According to HISS, TaRh (space group Pmma) (on the lattice of MoRh) (remark: without LO-TO splitting) has a highest Γ-point phonon frequency of 266 cm^-1.
According to DFT-PBEsol, ZnAl2SnN4 (space group I-4) has a calculated VBM–CBM gap of 1.7 eV.
At the DFT-r2SCAN level, Hf3Nb5Ru4 (space group I4/mmm) (+2% uniaxial strain along [001], other dimensions held) shows a lowest zone-center optical phonon frequency (negative if imaginary) of 75.83 cm^-1.
At the DFT-r2SCAN level, Al2Cu (space group Pmmm) (remark: doubtful) shows a direction-averaged ωp of 8.738 eV and a direction-averaged ρλ of 8.277 10⁻¹⁶ Ω m².